Calculations on ErOF (Cmme) with PBEsol+U yield a largest spin moment on one atom of 2.958 μB. Calculations on Ta6O (C2/m) with HSE06 yield a volume of 16.4 Å³/atom. Calculations on NbTi4N5 (I4/mmm) with PBEsol yield a bulk modulus of 307 GPa. Calculations on UNiGa (P-62m) with PBEsol yield a lattice constant a of 6.446 Å, a lattice constant c of 4.062 Å, a density of 12.49 g/cm³ and a mean distance to the nearest neighbour of 2.601 Å. Experiment gives UNiGa (P-62m) a = 6.715 Å (Fe2P type, 298 K) and a density of 11.6 g/cm³ (300 K).